DFT (r2SCAN) predicts that the (001) surface of Ir2(SO4)3 (P21/c) has a surface energy of 0.69 J/m2. DFT (r2SCAN) predicts that AlPaS4 (I41/amd) has a density of 4.49 g/cm³, an energy above competing phases of 49 meV/atom and a cohesive energy of 5.13 eV/atom. DFT (r2SCAN) predicts that NaInSe2 (#166) has a density of 5.10 g/cm³, an energy above competing phases of -45 meV/atom and a cohesive energy of 3.14 eV/atom. DFT (r2SCAN) gives CsOs8Si6As2 (#123) a net moment of 0.00 μB/atom. r²SCAN+rVV10 predicts that In8Te12S3 (#15) has a calculated band gap of 1.30 eV. DFT (r2SCAN) gives spinel Er2CdS4 (remark: 4f moments left out) a net moment of 0.00 μB/atom. DFT (r2SCAN) predicts that the (0001) surface of Zr9N10 (P63/mmc) has a work function of 5.72 eV. DFT (r2SCAN) gives TiFeSb(112) surface (#62) a work function of 4.46 eV. DFT (r2SCAN) gives Rh7In3Sn6(10-10) surface (#162) (slab: large) an adsorption energy of H by r2SCAN of -0.19 eV, an adsorption energy of S by r2SCAN of -0.70 eV and an adsorption energy of H less that of S by r2SCAN of 0.51 eV. DFT (r2SCAN) gives the (010) surface of TaMo5HTe8 (P-1) a work function of 5.02 eV. DFT (r2SCAN) gives the (221) facet of sinoite (disilicon dinitride oxide) (remark: may be polar) a surface energy of 2.62 J/m2. r²SCANh predicts that Na3Lu4YAg2O10 (R-3m) has a net moment of 0.00 μB/atom. DFT (r2SCAN) predicts that Zr4C3 (#12) has a net moment of 0.00 μB/atom. r²SCANh predicts that LaAgBi22Al8O48 (Pm) has a calculated band gap with spin-orbit coupling of 1.60 eV, a density of 8.03 g/cm³ and an energy above competing phases of 101 meV/atom. r²SCAN+rVV10 predicts that the (01-1) facet of (C3AsN3F8)3(C3AsN3IF7) (#1) has a surface energy of 0.12 J/m2. DFT (r2SCAN) predicts that HfZrN2IBr (#6) has a bulk modulus of 30 GPa.